First-principles data

amorphous SiOCN with 11% H (modelled as Si40O40N18C10H14), reaction Si-C + H2O → Si-OH + H-C of one molecule with one Si-C bond, at one 1.86 Å bond picked as typical, with the attacked Si bonded to 2 O, 1 N and 1 C, and the leaving C to 2 H and 2 Si at angles of 109°, 110° and 112° to the bond; transition-state theory on r2SCAN+rVV10 (remark: not checked against measurements; the glass is a bond-switching model; no tunnelling or back reaction); log10 of the prefactor in s⁻¹ (including the zero-point term, 900 °C) 12.3
amorphous GeO2, reaction Ge-O + HF → Ge-F + H-O of one molecule with one Ge-O bond, at one 1.73 Å bond picked for a low transition state, with the attacked Ge bonded to 4 O, and the leaving O to 2 Ge at an angle of 130° to the bond; transition-state theory on r2SCAN+rVV10 (remark: not checked against measurements; a learned potential made the glass; other bonds change too; rough, as the saddle's unstable mode wasn't resolved; the attacked bond doesn't fully break; no tunnelling or back reaction); log10 of the prefactor in s⁻¹ (including the zero-point term, 900 °C) 12.6
hydrogenated amorphous SiCN with 39 atomic percent hydrogen (simulated as Si36N22C28H54), reaction Si-H + H2 → Si-H + H2 of one molecule with one Si-H bond, one representative site: d(Si–H) = 1.5 Å, attacked Si neighbors 1 H + 1 N + 2 C, leaving H neighbors 1 Si; transition-state theory on r2SCAN+rVV10 (remark: not checked against measurements; the glass is a bond-switching model; other bonds change too; no tunnelling or back reaction); log10 of the prefactor in s⁻¹ (including the zero-point term, 25 °C) 9.4; log10 of the rate constant in s⁻¹ (once the molecule is beside the bond, 400 °C) -10.5; log10 of the rate per bond in s⁻¹ (in equilibrium with the gas at 1 bar, 400 °C) -12.4; log10 of the prefactor in s⁻¹ (including the zero-point term, 400 °C) 9.1; log10 of the rate constant in s⁻¹ (once the molecule is beside the bond, 900 °C) -2.4; log10 of the rate per bond in s⁻¹ (in equilibrium with the gas at 1 bar, 900 °C) -4.2
organosilicate glass (SiCOH) with two methyl groups to three Si (modelled as Si27C18O45H54), reaction Si-O + CH3OH → Si-OCH3 + H-O of one molecule with one Si-O bond, at one 1.62 Å bond picked as typical, with the attacked Si bonded to 4 O, and the leaving O to 2 Si at an angle of 145° to the bond; transition-state theory on r2SCAN+rVV10 (remark: not checked against measurements; the glass is a bond-switching model; no tunnelling or back reaction); log10 of the prefactor in s⁻¹ (including the zero-point term, 900 °C) 11.8
borophosphosilicate glass with three B and two P to 14 Si (modelled as Si28B6P4O75), reaction P-O + HF → P-F + H-O of one molecule with one P-O bond, at one 1.57 Å bond picked for a low transition state and for a low product, with the attacked P bonded to 4 O, and the leaving O to 1 P and 1 Si at an angle of 151° to the bond; transition-state theory on r2SCAN+rVV10 (remark: not checked against measurements; the glass is a bond-switching model; other bonds change too; the highest of 2 saddles; the H passes by way of another atom; a higher saddle may lie on the way; no tunnelling or back reaction); log10 of the prefactor in s⁻¹ (including the zero-point term, 25 °C) 12.2; log10 of the rate constant in s⁻¹ (once the molecule is beside the bond, 400 °C) 4.3; log10 of the rate per bond in s⁻¹ (in equilibrium with the gas at 1 bar, 400 °C) 2.5; log10 of the prefactor in s⁻¹ (including the zero-point term, 400 °C) 11.9; log10 of the rate constant in s⁻¹ (once the molecule is beside the bond, 900 °C) 7.4; log10 of the rate per bond in s⁻¹ (in equilibrium with the gas at 1 bar, 900 °C) 3.7
amorphous Hf2Si2O5N2, reaction Hf-N + NH3 → Hf-NH2 + H-N of one molecule with one Hf-N bond, at one 2.06 Å bond picked for a low transition state, with the attacked Hf bonded to 3 O and 2 N, and the leaving N to 4 Hf at angles of 94°, 103° and 136° to the bond; transition-state theory on r2SCAN+rVV10 (remark: not checked against measurements; a learned potential made the glass; other bonds change too; the attacked bond doesn't fully break; no tunnelling or back reaction); log10 of the prefactor in s⁻¹ (including the zero-point term, 25 °C) 15.3; log10 of the prefactor in s⁻¹ (including the zero-point term, 400 °C) 13.9; log10 of the prefactor in s⁻¹ (including the zero-point term, 900 °C) 13.6
amorphous Si44O66 (SiOₓ, x = 1.5), reaction Si-O + HF → Si-F + H-O of one molecule with one Si-O bond, for a representative 1.63 Å Si–O bond, attacked Si coordinated by 3 O and 1 Si, leaving O by 2 Si, Si–O–Si angle 146°; transition-state theory on r2SCAN+rVV10 (remark: not checked against measurements; the glass is a bond-switching model; no tunnelling or back reaction); log10 of the prefactor in s⁻¹ (including the zero-point term, 25 °C) 12.2; log10 of the rate constant in s⁻¹ (once the molecule is beside the bond, 400 °C) 0.7; log10 of the rate per bond in s⁻¹ (in equilibrium with the gas at 1 bar, 400 °C) -2.8; log10 of the prefactor in s⁻¹ (including the zero-point term, 400 °C) 11.7; log10 of the rate constant in s⁻¹ (once the molecule is beside the bond, 900 °C) 5.2; log10 of the rate per bond in s⁻¹ (in equilibrium with the gas at 1 bar, 900 °C) 0.7
amorphous SiO2 containing one OH for every six silicon atoms (simulated as Si36O75H6), reaction Si-O + HF → Si-F + H-O of one molecule with one Si-O bond, one bond selected for low E_product, r = 1.62 Å, θ(Si–O–Si) = 138°, nearest neighbors of attacked Si: 4 O, of leaving O: 2 Si; transition-state theory on r2SCAN+rVV10 (remark: not checked against measurements; the glass is a bond-switching model; no tunnelling or back reaction); log10 of the prefactor in s⁻¹ (including the zero-point term, 25 °C) 13.3; log10 of the rate constant in s⁻¹ (once the molecule is beside the bond, 400 °C) 2.6; log10 of the rate per bond in s⁻¹ (in equilibrium with the gas at 1 bar, 400 °C) 0.0; log10 of the prefactor in s⁻¹ (including the zero-point term, 400 °C) 12.5; log10 of the rate constant in s⁻¹ (once the molecule is beside the bond, 900 °C) 6.5; log10 of the rate per bond in s⁻¹ (in equilibrium with the gas at 1 bar, 900 °C) 2.5
SiN:H (Si-rich, amorphous, H content 13 at.%, model Si52N56H16), reaction Si-H + HF → Si-F + H2 of one molecule with one Si-H bond, for one typical Si–H bond of length 1.48 Å, with Si bound to 1 H and 3 N and the departing H bound to 1 Si; transition-state theory on r2SCAN+rVV10 (remark: not checked against measurements; the glass is a bond-switching model; no tunnelling or back reaction); log10 of the prefactor in s⁻¹ (including the zero-point term, 900 °C) 12.6
amorphous SiN:H network in which H makes up 20% of the atoms (Si44N62H26 cell), reaction Si-H + HBr → Si-Br + H2 of one molecule with one Si-H bond, at one bond of length 1.48 Å chosen for a low saddle-point energy, nearest-neighbour distances of the attacked Si 1.48 Å (H) and 1.74, 1.75, 1.78 Å (N), leaving H coordinated to 1 Si; transition-state theory on r2SCAN+rVV10 (remark: not checked against measurements; the glass is a bond-switching model; no tunnelling or back reaction); log10 of the prefactor in s⁻¹ (including the zero-point term, 25 °C) 12.6; log10 of the rate constant in s⁻¹ (once the molecule is beside the bond, 400 °C) 1.4; log10 of the rate per bond in s⁻¹ (in equilibrium with the gas at 1 bar, 400 °C) -0.6; log10 of the prefactor in s⁻¹ (including the zero-point term, 400 °C) 12.5; log10 of the rate constant in s⁻¹ (once the molecule is beside the bond, 900 °C) 6.2; log10 of the rate per bond in s⁻¹ (in equilibrium with the gas at 1 bar, 900 °C) 2.2
F-doped silicon oxide (SiOF) with 7 at.% F (amorphous Si36F8O68 model), reaction Si-F + NH3 → Si-NH2 + HF of one molecule with one Si-F bond, one bond (1.58 Å) selected as representative, nearest neighbors of the attacked Si: F 1.58 Å, O 1.61 Å, O 1.61 Å, O 1.61 Å, leaving F bonded to 1 Si; transition-state theory on r2SCAN+rVV10 (remark: not checked against measurements; the glass is a bond-switching model; no tunnelling or back reaction); log10 of the prefactor in s⁻¹ (including the zero-point term, 900 °C) 13.1
a-SiC:H with 42 at.% H (modeled as Si40C44H60), reaction Si-H + H2 → Si-H + H2 of one molecule with one Si-H bond, for one typical Si–H bond of length 1.5 Å, with Si bound to 1 H and 3 C and the departing H bound to 1 Si; transition-state theory on r2SCAN+rVV10 (remark: not checked against measurements; the glass is a bond-switching model; other bonds change too; no tunnelling or back reaction); log10 of the prefactor in s⁻¹ (including the zero-point term, 25 °C) 12.8; log10 of the rate constant in s⁻¹ (once the molecule is beside the bond, 400 °C) -3.5; log10 of the rate per bond in s⁻¹ (in equilibrium with the gas at 1 bar, 400 °C) -12.8; log10 of the prefactor in s⁻¹ (including the zero-point term, 400 °C) 12.2; log10 of the rate constant in s⁻¹ (once the molecule is beside the bond, 900 °C) 2.9; log10 of the rate per bond in s⁻¹ (in equilibrium with the gas at 1 bar, 900 °C) -4.5